First-principles data

According to r²SCAN, the (11-20) surface plane of In<sub>3</sub>AlO<sub>6</sub> (P-6m2) (t<sub>film</sub> = 6.8 Å) has a specific surface energy of 1.14 J m-2.
At the r²SCAN level, the (0001) surface plane of Ni<sub>2</sub>Sn<sub>3</sub> (R-3c) (t<sub>film</sub> = 10.9 Å) shows a specific surface energy of 1.45 J m-2.
According to r²SCAN, the (100) surface plane of Ta<sub>4</sub>W<sub>4</sub>Mo<sub>3</sub> (C2/m) (t<sub>film</sub> = 14.3 Å) has a specific surface energy of 3.38 J m-2.
At the r²SCAN+D3(BJ)-ATM level, the (110) surface plane of V<sub>2</sub>Pd<sub>3</sub> (I4/mmm) (t<sub>film</sub> = 3.8 Å) (remark: doubtful: it includes the strain energy of another functional's geometry) shows a specific surface energy of 2.40 J m-2.
According to r²SCAN, the (110) surface plane of Sr<sub>5</sub>Au<sub>4</sub>Ge (P4/mmm) (t<sub>film</sub> = 10.6 Å) has a specific surface energy of 0.58 J m-2.
According to r²SCAN, the (100) surface plane of Zr<sub>2</sub>PtGa<sub>2</sub> (P4/mbm) (t<sub>film</sub> = 13.0 Å) has a specific surface energy of 1.99 J m-2.
At the HSE level, the (100) surface plane of CaPtZnAl<sub>2</sub> (I4mm) (t<sub>film</sub> = 12.4 Å) (remark: doubtful: it includes the strain energy of another functional's geometry) shows a specific surface energy of 1.19 J m-2.
According to GGA-PBEsol, the (111) surface plane of Ti<sub>6</sub>CSb<sub>2</sub> (Fm-3m) (t<sub>film</sub> = 9.6 Å) has a specific surface energy of 1.53 J m-2.
According to HSE, the (100) surface plane of Sr<sub>2</sub>TiO<sub>3</sub>F<sub>2</sub> (P4/nmm) (t<sub>film</sub> = 3.8 Å) has a specific surface energy of 0.49 J m-2.
According to HSE, the (010) surface of CoTiRhSe4 (Cm) (5.2 Å film) (remark: doubtful: it includes the strain energy of another functional's geometry) has a specific surface energy of 0.75 J m-2.
At the r²SCAN+SOC level, the (100) surface of CaHfIr (P4/nmm) (9.0 Å film) (remark: doubtful: it includes the strain energy of another functional's geometry) shows a specific surface energy of 1.29 J m-2.
According to HSE, the (11-20) surface plane of B<sub>2</sub>NP (R3m) (t<sub>film</sub> = 7.3 Å) (remark: doubtful: it includes the strain energy of another functional's geometry) has a specific surface energy of 0.38 J m-2.
According to GGA-PBEsol, the (001) surface plane of CaPtGe (P2<sub>1</sub>/c) (t<sub>film</sub> = 7.0 Å) has a specific surface energy of 1.40 J m-2.
According to HISS+SOC, the (110) surface plane of Cs<sub>2</sub>TiF<sub>6</sub> (Fm-3m) (t<sub>film</sub> = 6.4 Å) (remark: doubtful: it includes the strain energy of another functional's geometry) has a specific surface energy of 0.12 J m-2.
At the GGA-PBEsol level, the (10-11) surface plane of Ba<sub>2</sub>SeH<sub>2</sub> (P-3m1) (t<sub>film</sub> = 10.4 Å) shows a specific surface energy of 0.68 J m-2.
According to GGA-PBEsol, the (110) surface of Rb2Pt3S4 (Fmmm) (5.5 Å film) has a specific surface energy of 0.83 J m-2.
According to r²SCAN, the (001) surface of USb (Fm-3m) (15.2 Å film) has a specific surface energy of 0.79 J m-2.
According to r²SCAN, the (010) surface plane of LaVOSe<sub>2</sub> (C2/m) (t<sub>film</sub> = 3.9 Å) has a specific surface energy of 0.48 J m-2.
According to r²SCAN, the (001) surface plane of Zr<sub>3</sub>CoGe<sub>2</sub> (Pnma) (t<sub>film</sub> = 10.4 Å) has a specific surface energy of 1.82 J m-2.
At the GGA-PBEsol level, the (10-10) surface of Sc3O (R-3c) (8.1 Å film) shows a specific surface energy of 1.36 J m-2.
According to r²SCAN+SOC, the (100) surface of LaPdZnGe2 (I-4m2) (4.2 Å film) has a specific surface energy of 1.24 J m-2.
According to r²SCAN, the (10-11) surface plane of AlB<sub>2</sub> (P6/mmm) (t<sub>film</sub> = 14.2 Å) has a specific surface energy of 1.50 J m-2.
At the r²SCAN level, the (11-20) surface of Sr2Ag2PBi (P3m1) (6.9 Å film) (remark: doubtful: it includes the strain energy of another functional's geometry) shows a specific surface energy of 0.55 J m-2.
At the SevenNet-0 (machine-learned potential) level, the (10-10) surface plane of Mg<sub>3</sub>Y<sub>2</sub>Cu (P6<sub>3</sub>/mmc) (t<sub>film</sub> = 10.2 Å) shows a specific surface energy of 0.64 J m-2.
At the HSE level, the (110) surface of Zr3TaSi2 (Fmm2) (6.8 Å film) (remark: doubtful: it includes the strain energy of another functional's geometry) shows a specific surface energy of 2.44 J m-2.
According to rev-vdW-DF2, the (101) surface of BaRh2B2 (I4/mmm) (7.3 Å film) (remark: doubtful: it includes the strain energy of another functional's geometry) has a specific surface energy of 1.59 J m-2.
At the LDA level, the (100) surface plane of MoSi2-type Au<sub>2</sub>Al (t<sub>film</sub> = 10.0 Å) (remark: doubtful: it includes the strain energy of another functional's geometry) shows a specific surface energy of 1.51 J m-2.
At the HISS level, the (11-20) surface plane of InAl<sub>4</sub>As<sub>4</sub>Sb (R3m) (t<sub>film</sub> = 6.2 Å) (remark: doubtful: it includes the strain energy of another functional's geometry) shows a specific surface energy of 0.79 J m-2.
At the r²SCAN+D3(BJ)-ATM+SOC level, the (010) surface plane of CdHg<sub>2</sub>Te<sub>3</sub> (Cc) (t<sub>film</sub> = 20.7 Å) (remark: doubtful: it includes the strain energy of another functional's geometry) shows a specific surface energy of 0.30 J m-2.
According to r²SCAN, the (110) surface of Ba4PtAg2 (C2/m) (9.0 Å film) has a specific surface energy of 0.55 J m-2.
At the HSE level, the (001) surface plane of TiNb<sub>2</sub>Ge<sub>6</sub> (C222) (t<sub>film</sub> = 13.5 Å) (remark: doubtful: it includes the strain energy of another functional's geometry) shows a specific surface energy of 2.13 J m-2.
According to optB86b-vdW, the (100) surface plane of ZnTiO<sub>3</sub> (P-1) (t<sub>film</sub> = 9.9 Å) (remark: doubtful: it includes the strain energy of another functional's geometry) has a specific surface energy of 0.57 J m-2.